First-principles data

compound & case & method & remark & adsorption energy (negative if bound) [eV] \\
\hline
AlCl3 adsorbed on α-cristobalite SiO2(101) with 4.9 F per nm² & intact molecule, surface coverage 0.61 nm^-2 & RPA+rSE@PBEsol//r2SCAN+rVV10 & not checked against measurements; counts from the monomer, though the vapour can be largely dimers & -0.64 \\